Computed values

| formula | space group | case | method | remark | result | experimental value |
|---|---|---|---|---|---|---|
| IrBi2 | P-31m | - | DFT (r2SCAN) | - | theoretical band gap 0.00 eV | IrBi2 (monoclinic, P21/c): band gap 0 eV (a metal, no gap) |
| Li3CrN2 | Ibam | - | DFT (r2SCAN) | - | density 3.02 g/cm³; energy above competing phases 93 meV/atom; cohesive energy 3.60 eV/atom; states at Fermi level 0.15 per eV per atom | - |
| Ag2YBiS4 | Imma | - | DFT (r2SCAN) | - | theoretical band gap 1.15 eV | - |
| Li2MnSiO4 | Pmn2_1 | double counting: following, kelvin: 600 | PBEsol+DMFT at 600 K, paramagnetic | - | gap of the paramagnet by DMFT 5.2 eV; paramagnet's largest lasting local moment along one axis by DMFT 4.8 μB; largest instantaneous local moment along one axis by DMFT 4.86 μB | - |
| Cs2CoSiO4 | Cmc2_1 | - | DFT (PBE) | - | theoretical least direct gap 1.07 eV | - |
| Na4SnO4 | P-1 | - | DFT (PBE) | - | theoretical least direct gap 2.16 eV | - |
| Cs2Tl3I5Br2 | P4/mmm | - | a fit to the RPA's screening (on r2SCAN's bands) | - | inverse range of the screening 1.05 Å⁻¹ | - |
| Co11VO16 | R-3m | - | r2SCAN+U | - | shear modulus 80 GPa; Young's modulus 212 GPa | - |
| FeNbTe2 | Pmna | - | r2SCAN+rVV10 | the magnetic order is undecided | net magnetic moment 0.52 μB per atom | - |
| PtB | P6_3/mmc | - | DFT (r2SCAN) | - | shear modulus 48 GPa; Young's modulus 137 GPa | - |
| KB2H7 | Pnn2 | - | DFT (r2SCAN) | - | formation energy -0.28 eV per atom | - |
| MnTcO3 | R32 | - | r2SCAN+U fit to orders, Monte Carlo | - | Néel temperature by the fit to orders 436 K | - |
| Cs2ZrBiAs | C2/m | - | DFT (r2SCAN) | - | net magnetic moment 0.00 μB per atom | - |
| perovskite MnGeO3 | - | - | r2SCAN+U | - | net magnetic moment 0.00 μB per atom | - |
| Li3LuP2 | P-3m1 | - | DFT (r2SCAN) | - | density 4.61 g/cm³; cohesive energy 3.74 eV/atom | - |
| Cd(OH)Cl | P6_3mc | - | r2SCAN+rVV10 | - | formation energy -1.33 eV per atom | formation enthalpy -119 kcal/mol (298 K) |
| MnAlSi | P4/nmm | - | DFT (PBE) | - | theoretical band gap 0.00 eV | - |
| Mn3Al | I4/mmm | - | DFT (r2SCAN) | - | density 5.94 g/cm³; cohesive energy 3.51 eV/atom; states at Fermi level 0.544 per eV per atom | - |
| KY2AsTe2 | P-3m1 | - | DFT (PBE) | - | formation energy -1.44 eV per atom | - |
| KTlO2 | R-3m | - | the RPA on formation and cohesion (on PBE's orbitals) | - | formation energy by the RPA -1.19 eV per atom; cohesive energy by the RPA 3.14 eV per atom | - |
| La5Sb2As2Te | P6_3/mmc | without spin polarization | DFT (r2SCAN) | - | theoretical band gap 0.00 eV | - |
| Hf3ZrBN3 | Pm-3m | - | DFT (r2SCAN) | - | shear modulus 175 GPa; Young's modulus 424 GPa | - |
| Mg3NF3 | Pm-3m | - | G₀W₀@r2SCAN | - | least direct gap by G0W0 from r2SCAN 7.12 eV; excess of the least direct gap over the band gap by G0W0 from r2SCAN 0.00 eV | - |
| NaTi2O4 | Fd-3m | - | DFT (r2SCAN) | - | density 3.77 g/cm³; energy above competing phases 38 meV/atom; cohesive energy 6.11 eV/atom; states at Fermi level 0.24 per eV per atom | - |